Computed values

We ran r2SCAN ΔSCF on r2SCAN+rVV10 geometries on a C atom (in C2H5; bonded to 2 H and C, and to Al of the surface) of reacted ZnEt2 (split into C2H5Zn (on F) and C2H5 (on Al)) on (0001) surface of AlN with three fluorine atoms for every four outermost aluminum atoms (at a coverage of 1.00/nm²) (remark: not checked against measurements; the slab has an unscreened polarization field; other products may be lower) and found that its ΔE$_B$(C 1s) vs. C bonded to 2 H, C and Zn in the free ZnEt2 molecule is -0.53 eV, its initial-state C 1s CLS relative to C bonded to 2 H, C and Zn in gas-phase DEZn is 0.53 eV and its final-state (screening) part of the C 1s shift (relative to C bonded to 2 H, C and Zn in gaseous ZnEt2) is -1.06 eV. We ran RPBE//r2SCAN+rVV10 on the etch step (*N)2SiF2 + HF(g) → (*N)SiF3 + *NH (HF breaking the Si-N back bond; once the site has reacted with 1 HF) on a-Si$_3$N$_4$ (NH$_2$ areal density = 4.3 nm⁻², NH areal density = 4.3 nm⁻²) (central Si with r(Si–F) = 1.59, 1.61 Å and r(Si–N) = 1.73, 1.75 Å before reaction, scissile bond 1.73 Å, A$_{cell}$ = 1.16 nm²) (remark: r2SCAN+rVV10 missed its lab check on barriers; a proton is already shared or passed in the adsorbed state; its edge-sharing tetrahedra may be unusually reactive; one patch of a glass that a learned potential made; one site of one small amorphous model; the surface is metastable, as it has a lower form) and found that its activation barrier relative to the adsorbed reactants is 1.51 eV. When the reaction O-H* + ZnEt2 → O-ZnEt* + C2H6 (first ligand exchange) on α-cristobalite SiO2(101) with 2.4 OSiMe3 and 2.4 OH per nm² (1.63 nm² cell) is calculated with RPBE//r2SCAN+rVV10 (remark: not checked against measurements), the reactant adsorption energy (negative if bound) is 0.89 eV, the reaction energy from separated reactants to separated products is -0.46 eV, the reaction energy ΔE$_r$ before product desorption, referenced to the separated reactants is -0.09 eV and the desorption energy of the gas-phase product is -0.37 eV. When Si replacing Hf near the interface of (100)-oriented orthorhombic Hf$_{0.5}$Zr$_{0.5}$O$_2$ on amorphous SiO$_2$ (orthorhombic Hf$_{0.5}$Zr$_{0.5}$O$_2$, 6.3 Å from interface 1, O CN = 7) is calculated with hybrid DFT (HSE06) (remark: one site in one model; this method missed its lab check), the Fermi contact coupling of 17O at the atom carrying the most spin, charge state +1 is -46.1 MHz.